First-principles data

When tetragonal (P42/nmc) ZrO2 with Ga on 9.38% of the cation sites and V on 9.38% of the cation sites (stress-free, one quasi-random Zr26Ga3V3O64 cell) is calculated with r2SCAN+rVV10 (remark: the tetragonal cell is distorted, and is tetragonal only on average), the mean Born effective charge of Ga is 3.35 e, the mean Born effective charge of Zr is 5.43 e, the mean Born effective charge of V is 5.44 e and the mean Born effective charge of O is -2.62 e.